HfO7Si2Sn (C2) was studied in DD-RSH-CAM, where its calculated E_g equals 5.3 eV.